SCAN gives a neutral Ba vacancy (site 1 of 2) in Ba3HfPb2O9 (P4/mmm) (30-atom cell, from the pure elements) (remark: doubtful: it includes the strain energy of another functional's geometry) a formation enthalpy of 9.93 eV.
GGA-PBE gives the V_Se^0 defect (site 5 of 5) in Mo2Nb2Se5Te3 (Pm) (vs. pure elements, 24 atoms/cell) (remark: doubtful: it includes the strain energy of another functional's geometry) a formation enthalpy of 2.31 eV.
GGA-PBE predicts that the Bi_Te^0 defect (next to 3 Bi) in a sheet of GeBiSbTe4 (vs. pure elements, 28 atoms/cell) (remark: doubtful: it includes the strain energy of another functional's geometry) has a formation enthalpy of 0.77 eV.
GGA-PBE predicts that the V_P^0 defect (next to 4 In) in In5AlP2As3Sb (P1) (vs. pure elements, 36 atoms/cell) (remark: doubtful) has a formation enthalpy of 2.05 eV.
MACE-MPA-0+D3(BJ) (machine-learned potential) gives the H_i^0 defect in bismuth tellurium iodide (P3m1) (vs. pure elements, 27 atoms/cell) a formation enthalpy of 0.93 eV.
LDA gives the V_W^0 defect (site 1 of 2) in ordered W0.75Mo0.25S2 (P-6m2) (vs. pure elements, 36 atoms/cell) (remark: doubtful: it includes the strain energy of another functional's geometry) a formation enthalpy of 6.03 eV.
SevenNet-l3i5+D3(BJ) (machine-learned potential) predicts that the V_S^0 defect (site 1 of 3) in ordered WSe1.25S0.75 (Cm) (vs. pure elements, 24 atoms/cell) has a formation enthalpy of 3.14 eV.
r²SCAN predicts that the N_i^0 defect in ordered W0.5Mo0.5Ru3 (P-6m2) (vs. pure elements, 24 atoms/cell) (remark: doubtful: it includes the strain energy of another functional's geometry) has a formation enthalpy of 0.15 eV.
GGA-PBEsol predicts that the V_Cs^0 defect in Cs2SbCl6 (I4_1/amd) (vs. pure elements, 36 atoms/cell) has a formation enthalpy of 4.03 eV.
LDA predicts that the V_Al^0 defect (site 2 of 2) in Nb3TaAl4O16 (Immm) (vs. pure elements, 24 atoms/cell) (remark: doubtful: it includes the strain energy of another functional's geometry) has a formation enthalpy of 12.55 eV.
LDA gives the Hf_i^0 defect in 1T-hafnium(IV) sulfide (Hf-rich chemical potentials, 27 atoms per supercell, biaxial ε∥ = -3% in (0001)) (remark: doubtful: it includes the strain energy of another functional's geometry) a formation enthalpy of -2.10 eV.
SevenNet-l3i5 (machine-learned potential) gives the S_Sn^0 defect (next to 2 S and 4 Se) in a sheet of SnSSe (vs. pure elements, 36 atoms/cell) a formation enthalpy of 2.94 eV.
GGA-PBE gives the V_Mo^0 defect in ordered W0.5Mo0.5Si2 (Pmmn) (vs. pure elements, 24 atoms/cell) a formation enthalpy of 3.73 eV.
revTPSS gives the V_Sn^0 defect in SnGaTe2 (P4/mmm) (vs. pure elements, 32 atoms/cell) (remark: doubtful: it includes the strain energy of another functional's geometry) a formation enthalpy of 0.67 eV.
GGA-PBEsol predicts that a neutral Be vacancy (next to 3 P) in K2Be2AsP (P-6m2) (24-atom cell, from the pure elements) has a formation enthalpy of 2.10 eV.
PBE+D3(BJ) predicts that the V_Pb^0 defect in PbMgO2 (P4mm) (vs. pure elements, 32 atoms/cell) has a formation enthalpy of 2.74 eV.